Computed values

At the DFT-PBEsol level, a thin (010)-oriented layer of ordered Sr0.5Ca0.5H2 (ca. 14 Å thick, in the ordered crystal's own setting, outermost H sites occupied by F) shows a distance between the outermost atomic planes of 12.42 Å and a nearest-neighbor distance between a substituted site and the rest of the film of 2.335 Å.